At the PET-OMat-S (machine-learned potential) level, Ta2Ru2IrCo3 (C2/m) (remark: without LO-TO splitting) shows a highest zone-center phonon frequency of 261 cm-1.